r2SCAN predicts that monoclinic BiBrCa2 in C2/c has a modulus of rigidity of 15 GPa and an elastic modulus (E) of 38 GPa.

r2SCAN gives tetragonal BeCuP in P4/nmm a modulus of rigidity of 62 GPa and an elastic modulus (E) of 160 GPa.

r2SCAN predicts that monoclinic Hf2Si3V2 in P21/c has a modulus of rigidity of 118 GPa and an elastic modulus (E) of 289 GPa.

r2SCAN gives cubic Co27LuMn26 in Pm-3m a modulus of rigidity of 99 GPa and an elastic modulus (E) of 251 GPa.

r2SCAN gives tetragonal O6OsTi2 in P-421m a modulus of rigidity of 100 GPa and an elastic modulus (E) of 264 GPa.

r²SCAN+rVV10 gives trigonal Cd2I6Sn2Te in P-3m1 a modulus of rigidity of 9 GPa and an elastic modulus (E) of 24 GPa.

r2SCAN gives trigonal Co2Nb2NiSi3Ti in P3m1 a modulus of rigidity of 113 GPa and an elastic modulus (E) of 284 GPa.

r2SCAN predicts that monoclinic LiN5Ta3Ti in C2/m has a modulus of rigidity of 198 GPa and an elastic modulus (E) of 482 GPa.

r2SCAN predicts that cubic K2LaO10Sb3 in P23 has a modulus of rigidity of 57 GPa and an elastic modulus (E) of 145 GPa.

r²SCAN+rVV10 gives orthorhombic CsCd2F5·2H2O in Immm a modulus of rigidity of 24 GPa and an elastic modulus (E) of 64 GPa.

r²SCAN+rVV10 predicts that tetragonal AgInMg2Te4 in I-42m has a modulus of rigidity of 13 GPa and an elastic modulus (E) of 35 GPa.

r2SCAN predicts that rhombohedral BHf2N in R-3m has a modulus of rigidity of 172 GPa and an elastic modulus (E) of 415 GPa.

r2SCAN predicts that rhombohedral B2Eu3Ni7 in R-3m has a modulus of rigidity of 56 GPa and an elastic modulus (E) of 145 GPa.

r2SCAN gives CuCrTi2S6 in Cm a modulus of rigidity of 31 GPa and an elastic modulus (E) of 77 GPa.

r2SCAN gives orthorhombic Na2O3V in Cmc21 a modulus of rigidity of 25 GPa and an elastic modulus (E) of 64 GPa.

r2SCAN predicts that Li8Th3ZrTe12 in P2 has a modulus of rigidity of 8 GPa and an elastic modulus (E) of 22 GPa.

r2SCAN predicts that Pr6Dy9H4O15F11 in Amm2 has a modulus of rigidity of 55 GPa and an elastic modulus (E) of 146 GPa.

r2SCAN predicts that SnV(BO3)2 in R-3 has a modulus of rigidity of 88 GPa and an elastic modulus (E) of 225 GPa.

r2SCAN predicts that cubic Co12Ta3W in Im-3m has a modulus of rigidity of 109 GPa and an elastic modulus (E) of 287 GPa.

r²SCAN+rVV10 gives YTeCl in Pnma a modulus of rigidity of 16 GPa and an elastic modulus (E) of 41 GPa.

r2SCAN gives triclinic AlO6W2 in P-1 a modulus of rigidity of 137 GPa and an elastic modulus (E) of 352 GPa.

r2SCAN gives tetragonal Al3N5SnZn in I-4 a modulus of rigidity of 101 GPa and an elastic modulus (E) of 255 GPa.

r2SCAN predicts that rhombohedral AlBePTe in R3m has a modulus of rigidity of 46 GPa and an elastic modulus (E) of 115 GPa.

r2SCAN predicts that tetragonal Al2GaTa in I4/mmm has a modulus of rigidity of 110 GPa and an elastic modulus (E) of 264 GPa.

r2SCAN predicts that monoclinic Al2MgO24Si10 in Cm has a modulus of rigidity of 18 GPa and an elastic modulus (E) of 48 GPa.

r2SCAN predicts that tetragonal GeSi4 in I41/a has a modulus of rigidity of 67 GPa and an elastic modulus (E) of 161 GPa. In the lab, Si0.8Ge0.2 (alloy, Fd-3m) shows a Young's modulus of 141 GPa (polycrystal, n-type, ball milled, spark plasma sintered, nanoindentation).

r²SCAN+rVV10 predicts that K2Au2TiTe4 in C222 has a modulus of rigidity of 11 GPa and an elastic modulus (E) of 30 GPa.

r²SCAN+rVV10 gives orthorhombic Cs5PtRbTe2 in Pnma a modulus of rigidity of 5 GPa and an elastic modulus (E) of 14 GPa.

r²SCAN+U+rVV10 predicts that orthorhombic CuLi2O2 in Immm has a modulus of rigidity of 50 GPa and an elastic modulus (E) of 130 GPa.

r2SCAN predicts that HfTaSi in P-62m has a modulus of rigidity of 82 GPa and an elastic modulus (E) of 212 GPa.

r²SCAN+rVV10 gives Cu2HgSnTe3S in Cm a modulus of rigidity of 21 GPa and an elastic modulus (E) of 55 GPa.

r²SCAN+rVV10 predicts that orthorhombic AlLiMg2Se3Te in Pmn21 has a modulus of rigidity of 17 GPa and an elastic modulus (E) of 44 GPa.